Simulation summary

ordered GaP0.5Sb0.5 [P-4m2], neutral P_Ga, 32 atoms per supercell, pure elements as reference by optB88-vdW (remark: doubtful: it includes the strain energy of another functional's geometry) -> formation enthalpy 1.75 eV
Y2CO [R-3m], (10-10) surface, 6.0 Å film by DFT (r2SCAN) -> work function φ 3.46 eV
MnCo2Ge [Fm-3m], neutral Ge-on-Co antisite, 32-atom cell, from the pure elements by PET-OMat-S (machine-learned potential) -> formation enthalpy 2.32 eV
YScTa2O8 [P2], neutral V_Ta (site 1 of 2), 24 atoms per supercell, pure elements as reference by MACE-MPA-0 (machine-learned potential) -> formation enthalpy 17.56 eV
Al2In2PAs3 [Pmm2] by hybrid DFT (HSE06) -> calculated band gap Eg 1.36 eV
W2MoSi6, (001)-cut slab, t_film ≈ 10 Å, surface ∥ parent {100}_tet, Ta replacing the outermost W by DFT (PBE) -> average nearest-neighbor distance 2.598 Å, vertical distance between the top and bottom atoms 8.068 Å, shortest interatomic distance between a substituted site and the remainder of the film 2.630 Å
GaBAsSb [R3m], (11-20) surface, 3.8 Å film by WC -> E_vac − E_CBM 3.86 eV
rutile VO2 [P42/mnm], (1 0 0)-oriented surface, film thickness 11.3 Å by PW91 -> calculated band gap Eg 0.00 eV [experimental value: bulk VO2 (monoclinic): band gap = 0.7 eV (semiconducting phase below 68 C)]
anti-CdCl2-type Cs2O [R-3m], (11-20) surface, 6.2 Å film by PET-MAD-S 1.6+D3(BJ) (machine-learned potential) -> specific surface energy 0.35 J/m2
ordered In0.75Ga0.25P0.5Sb0.5 [Fmm2] by DFT (PBE) (remark: doubtful: it includes the strain energy of another functional's geometry) -> formation energy referenced to the P-4m2 phases of In2PSb and Ga2PSb 5.91 meV per atom
m-Li2ZrO3 by DFT (PBEsol) -> average distance from Zr to its 6 nearest neighbors 2.094 Å
Bi2Sb4Te9 [Cm], 2D form, layer count 1 by PBE+D3(BJ) -> E_vac − E_CBM 4.23 eV